| compound | space group | case | theory | remark | result |
|---|---|---|---|---|---|
| Ru2CoNiAl4 | I4/mmm | (100) surface, 6.2 Å film | DFT-HSE06 | - | density of states within about 0.2 eV of the Fermi level 0.316 states/eV per atom |
| In3Pt2Y2 | No. 12 | - | DFT-HSE06 | - | density of states within about 0.2 eV of the Fermi level 0.591 states/eV per atom |
| MnP-type SnPd | - | (1 1 0)-oriented surface, film thickness 9.9 Å | DFT-PBEsol | doubtful | density of states within about 0.2 eV of the Fermi level 0.366 states/eV per atom |
| BiFeO4 | No. 109 | (1 1 0)-oriented surface, film thickness 7.3 Å | DFT-r2SCAN | - | density of states within about 0.2 eV of the Fermi level 0.252 states/eV per atom; spin polarisation near the Fermi level 82.46 %; largest spin moment on one atom 2.894 μB |
| Sn2Ta | No. 70 | (0 1 0)-oriented surface, film thickness 7.3 Å | DFT (LDA) | - | density of states within about 0.2 eV of the Fermi level 0.644 states/eV per atom |
| ordered Zr0.2Ti0.8 | No. 87 | (1 0 1)-oriented surface, film thickness 10.5 Å | DFT-r2SCAN | - | density of states within about 0.2 eV of the Fermi level 1.412 states/eV per atom |
| ZnCuOS | No. 156 | (11-20)-oriented surface, film thickness 10.0 Å | PBEsol+U | - | density of states within about 0.2 eV of the Fermi level 0.468 states/eV per atom |
| InAu2Pd | No. 119 | - | r2SCAN+D3(BJ) | - | density of states within about 0.2 eV of the Fermi level 0.365 states/eV per atom; mean Fermi velocity 9.423 10⁵ m/s |
| Ga4NiRh2La | No. 166 | (10-10)-oriented surface, film thickness 3.6 Å | DFT-PBEsol | - | density of states within about 0.2 eV of the Fermi level 0.471 states/eV per atom |
| Ta5S8 | No. 12 | 2D sheet, 2-layer stack | rev-vdW-DF2 | doubtful | density of states within about 0.2 eV of the Fermi level 0.301 states/eV per atom |
| TaWS3Te | Cm | sheet, 1 layer | r2SCAN+D3(BJ) | - | density of states within about 0.2 eV of the Fermi level 0.509 states/eV per atom |
| In2AuNi | No. 164 | (11-20)-oriented surface, film thickness 8.3 Å | HISS | - | density of states within about 0.2 eV of the Fermi level 0.299 states/eV per atom |
| RhPtNi2 | P4mm | - | vdW-DF2 | - | density of states within about 0.2 eV of the Fermi level 1.751 states/eV per atom; mean Fermi velocity 2.454 10⁵ m/s; spin polarisation near the Fermi level -14.39 %; largest spin moment on one atom 0.488 μB |
| Cu4AgCo | No. 99 | (1 1 0)-oriented surface, film thickness 5.5 Å | DFT-r2SCAN | - | density of states within about 0.2 eV of the Fermi level 0.381 states/eV per atom; largest spin moment on one atom 1.999 μB |
| Sn6AuPdSb2 | No. 5 | (1 0 0)-oriented surface, film thickness 5.8 Å | DFT-PBEsol | - | density of states within about 0.2 eV of the Fermi level 0.472 states/eV per atom |
| AlPt7Ge2 | No. 139 | (1 0 0)-oriented surface, film thickness 4.0 Å | N12 | - | density of states within about 0.2 eV of the Fermi level 0.563 states/eV per atom |
| SnTaS4 | No. 11 | 2D sheet, 2-layer stack | HSE06+D3(BJ) | - | density of states within about 0.2 eV of the Fermi level 0.171 states/eV per atom |
| Cu2NiTi | No. 129 | - | TM | - | density of states within about 0.2 eV of the Fermi level 0.473 states/eV per atom |
| Ba4Sr4Ca5 | I4/m | (100) surface, 7.4 Å film | DFT-HSE06 | - | density of states within about 0.2 eV of the Fermi level 1.157 states/eV per atom |
| Cr5V4 | No. 139 | (1 1 0)-oriented surface, film thickness 12.2 Å | DFT-HSE06 | - | density of states within about 0.2 eV of the Fermi level 0.648 states/eV per atom |
| Zn3Au2Y3 | No. 63 | (1 1 0)-oriented surface, film thickness 8.1 Å | DFT-PBEsol | - | density of states within about 0.2 eV of the Fermi level 0.798 states/eV per atom |
| ZnHf2N | - | (11-20)-oriented film, roughly 10 angstroms thick, using the ordered phase's crystallographic axes, outermost zinc atoms replaced by manganese | DFT-PBEsol | - | density of states within about 0.2 eV of the Fermi level 0.733 states/eV per atom; spin polarisation near the Fermi level -31.86 %; largest spin moment on one atom 3.012 μB |
| Rh2Ta | - | (001)-oriented film, ≈12 Å thick, Rh → Ir substitution at the outermost Rh sites | DFT-HSE06 | - | density of states within about 0.2 eV of the Fermi level 0.330 states/eV per atom |
| RuB2 | - | (100) film, about 10 Å thick | DFT-PBEsol | - | density of states within about 0.2 eV of the Fermi level 0.282 states/eV per atom |
| AlCuNi2 | No. 139 | - | mBEEF | - | density of states within about 0.2 eV of the Fermi level 0.314 states/eV per atom; mean Fermi velocity 6.958 10⁵ m/s |
| Mo2W3Nb | No. 123 | (1 0 1)-oriented surface, film thickness 12.0 Å | SG4 | - | density of states within about 0.2 eV of the Fermi level 0.655 states/eV per atom |
| PuTe | No. 225 | (1 1 0)-oriented surface, film thickness 10.9 Å | DFT-PBEsol | - | density of states within about 0.2 eV of the Fermi level 4.362 states/eV per atom; spin polarisation near the Fermi level 94.80 %; largest spin moment on one atom 5.348 μB |
| CoAu2AgIn | P3m1 | (11-20) surface, 8.7 Å film | HISS | - | density of states within about 0.2 eV of the Fermi level 0.281 states/eV per atom; spin polarisation near the Fermi level 3.08 %; largest spin moment on one atom 1.995 μB |
| Zn5Ag4Hf | No. 123 | (1 1 0)-oriented surface, film thickness 6.5 Å | DFT-PBEsol | - | density of states within about 0.2 eV of the Fermi level 0.443 states/eV per atom |
| ZrHfCN | No. 156 | (11-20)-oriented surface, film thickness 4.8 Å | r2SCAN+SOC | - | density of states within about 0.2 eV of the Fermi level 0.526 states/eV per atom |
| ordered Mg2IrGe0.5Si0.5 | No. 187 | (11-20)-oriented surface, film thickness 10.5 Å | MS0 | - | density of states within about 0.2 eV of the Fermi level 0.436 states/eV per atom |
| PdCo6Fe | No. 156 | (11-20)-oriented surface, film thickness 6.3 Å | DFT-PBEsol | - | density of states within about 0.2 eV of the Fermi level 1.040 states/eV per atom; spin polarisation near the Fermi level -67.57 %; largest spin moment on one atom 2.891 μB |